Calculated properties

Task: estimate the r2SCAN+DMFT on the frontier bands at 600 K result for Rb2CrCl4 (dirubidium chromium tetrachloride) (space group Cmce) (bands: r2scan, kelvin: 600).
Answer: single-axis instantaneous local moment (frontier-band DMFT) 3.99 μ_B

Q: What does PBEsol+DMFT on the frontier bands at 600 K, paramagnetic give for CrLaOS2 (space group Pnma)?
A: The single-axis instantaneous local moment (frontier-band DMFT) is 2.99 μ_B, the paramagnetic band gap from DMFT on the frontier bands is 2.8 eV and the long-lived local moment from DMFT on the frontier bands is 3 μ_B.